Computed values

compound & symmetry & case & method & remark & result \\
\hline
HZO & Pc & tungsten–nitrogen complex (W$_\text{Hf}$–N$_\text{O}$), polar orthorhombic phase, Hf and Zr in alternate (001) planes, charge 0, spin 1/2, on the O site with 2 Hf and 1 Zr at a mean 2.11 Å, about C1 symmetry, nucleus: O with 1 W at 2.09 Å, 2 Zr at 2.14 to 2.28 Å and 1 Hf at 2.38 Å, 2.09 Å from the atom with the most spin & DD-PBE0 on HSE06 geometries & - & ¹⁷O isotropic hyperfine coupling constant -1.29 MHz; ¹⁷O dipolar hyperfine coupling T (A∥ = a$_{iso}$ + 2T) -4.16 MHz; ¹⁷O quadrupole coupling constant -2.20 MHz; integrated spin magnetization in the atom's Voronoi volume 0.032 electrons \\
InP(110), clean surface & - & band of the antisymmetric C-H stretch of CH3 bonded to Si (6 modes per cell) at the reacting site after the step SiMe3(NMe2) → SiMe3* + NMe2*, 1.5 nm² surface cell & r2SCAN+rVV10 & the product may have lower forms & bond length averaged over the stretching bonds 1.095 angstrom; bond-parallel Cartesian force constant k$_{∥}$ between the two bonded atoms 29.9 eV/Å² \\
Al$_{2}$O$_{3}$ in non-crystalline form & - & one triplet O2 molecule, lowest-energy site in one cell, centered 1.65 Å from the nearest atom of the pristine glass, shortest contact O–Al 2.55 Å & PBE0-D3(BJ) on r2SCAN+rVV10 geometries & not checked against measurements; a learned potential made the glass; bonds of the glass change; the search can miss sites where the gas takes an electron or reacts & gas insertion energy E$_{ins}$ (w.r.t. the free gas, negative for binding) 0.57 eV \\
amorphous In-Ga oxide (In:Ga = 1:5) & - & O atom (bonded to 3 Ga; 2.58 Å from the defect) at an O vacancy holding one H (charge +1; as H on metal; the missing O was bonded to 4 Ga; nearest metals Ga at 1.9 Å, Ga at 2.1 Å, Ga at 2.5 Å, Ga at 2.7 Å and Ga at 3.0 Å) & LAK on r2SCAN geometries & such values missed their lab check; a learned potential made the glass; the structure isn't a minimum in HSE06; includes a lasting rearrangement of the glass & ¹⁷O quadrupole coupling C_Q (eQV_zz/h) 5.69 MHz \\